Calculated properties

Crystal, Symmetry, System, Functional, Quadrupole coupling eQVzz/h of ⁷³Ge [MHz], Net spin on the atom (in its Voronoi cell) [electrons]
rutile germania, P4_2/mnm, "Si_{Ge}-Vac_{Ge} pair, charge -3, spin 1/2, about C1 symmetry, nucleus: Ge with 6 O at 1.74 to 1.95 Å, 1.93 Å from the atom with the most spin", DD-PBE0 on HSE06 geometries, 42.1, -0.006